Within r2SCAN+D3(BJ)-ATM, a (010)-oriented Ga2Ge2O7 surface (space group #14) (slab thickness = 4.9 Å) is found to have a specific surface energy of 0.93 J m-2.
a (100)-oriented Co2PtSi2 surface (space group #127) (slab thickness = 6.6 Å) was studied in MACE-MPA-0 (machine-learned potential), where its specific surface energy equals 1.65 J m-2.
a (100)-oriented Cs2CuAuCl2Br4 surface (space group #139) (slab thickness = 7.5 Å) was studied in PET-MAD-S 1.6+D3(BJ) (machine-learned potential), where its specific surface energy equals 0.25 J m-2.
Within SevenNet-l3i5 (machine-learned potential), a (110)-oriented YAg2Al surface (space group #225) (slab thickness = 4.8 Å) is found to have a specific surface energy of 0.93 J m-2.